Calculated properties

We ran G0W0@ωB97X-D3(BJ)//ωB97X-D3(BJ) on gaseous Ta(NH2) (name: amidotantalum) (remark: not checked against measurements) and found that its negative of the energy of occupied level 7 relative to vacuum, counted from the highest, degenerate levels grouped is 16.6 eV and its negative of the energy of occupied level 8 relative to vacuum, counted from the highest, degenerate levels grouped is 26.1 eV.

When gaseous VO2F (name: fluorodioxovanadium) is calculated with G0W0@ωB97X-D3(BJ)//ωB97X-D3(BJ) (remark: not checked against measurements), the negative of the energy of occupied level 7 relative to vacuum, counted from the highest, degenerate levels grouped is 15.4 eV, the negative of the energy of occupied level 8 relative to vacuum, counted from the highest, degenerate levels grouped is 15.8 eV, the negative of the energy of occupied level 9 relative to vacuum, counted from the highest, degenerate levels grouped is 16.3 eV, the negative of the energy of occupied level 10 relative to vacuum, counted from the highest, degenerate levels grouped is 28.9 eV and the negative of the energy of occupied level 11 relative to vacuum, counted from the highest, degenerate levels grouped is 36.1 eV.

When gaseous AuCl(NH3) (name: amminechlorogold) is calculated with G0W0@ωB97X-D3(BJ)//ωB97X-D3(BJ) (remark: not checked against measurements), the negative of the energy of occupied level 7 relative to vacuum, counted from the highest, degenerate levels grouped is 19.2 eV, the negative of the energy of occupied level 8 relative to vacuum, counted from the highest, degenerate levels grouped is 22.9 eV and the negative of the energy of occupied level 9 relative to vacuum, counted from the highest, degenerate levels grouped is 30.4 eV.

We ran G0W0@ωB97X-D3(BJ)//ωB97X-D3(BJ) on gaseous MoCl4(OtBu) (name: (tert-butoxo)tetrachloromolybdenum) (remark: not checked against measurements) and found that its negative of the energy of occupied level 7 relative to vacuum, counted from the highest, degenerate levels grouped is 11.5 eV, its negative of the energy of occupied level 8 relative to vacuum, counted from the highest, degenerate levels grouped is 12.2 eV, its negative of the energy of occupied level 9 relative to vacuum, counted from the highest, degenerate levels grouped is 12.5 eV, its negative of the energy of occupied level 10 relative to vacuum, counted from the highest, degenerate levels grouped is 13.2 eV, its negative of the energy of occupied level 11 relative to vacuum, counted from the highest, degenerate levels grouped is 13.3 eV and its negative of the energy of occupied level 12 relative to vacuum, counted from the highest, degenerate levels grouped is 13.7 eV.